DFT results

compound & space group & theory & result \\
\hline
NdO6Rb3Tm2 & C2/m & r²SCAN & effective hole mass along a direction 12° from the a axis 2.2 m0; hole effective mass along [010] 3.1 m0; effective mass of holes at 12° to the ab-plane normal 4.1 m0 \\
KNaReCl6 & P-31c & r²SCAN+rVV10 & formation energy per atom -1.52 eV per atom \\